Formula  Space group  Case  Functional  Remark  Result
C49 titanium disilicide  Cmcm  -  HSEsol  -  mean density of states in a window of roughly ±0.2 eV centred on EF 0.187 states/eV per atom
cubic TiS2  Fd-3m  +4.5% shear strain between [110] and [001]  GFN1-xTB (tight binding)  without LO-TO splitting  highest phonon wavenumber at q = 0 (without LO–TO splitting) 341 cm^-1
MgCd2Cl6  C2/m  -  r2SCAN+D3(BJ)  -  mean atomic volume 24.0 Å^3/atom
In₂Zn₆N  Fm3̄m  -  SOGGA  -  theoretical band gap Eg 0.00 eV